Simulation summary

We ran DFT-LDA on Ru2IrAg (Pmmm) and found that its volume per atom is 14.0 Å³/atom.
When KCP (Cc) is calculated with PET-OMat-S (machine-learned potential) (remark: doubtful: it relaxed to a cell whose proportions differ from the given one's by over 8%), the volume per atom is 32.7 Å³/atom.
We ran GGA-PBEsol on ordered Al0.75Ga0.25Sb0.75P0.25 (R3m, no. 160) and found that its volume per atom is 26.6 Å³/atom.
When ordered Ga0.5Al0.5N (P4/mmm, no. 123) (at 12 GPa) is calculated with WC, the volume per atom is 8.7 Å³/atom.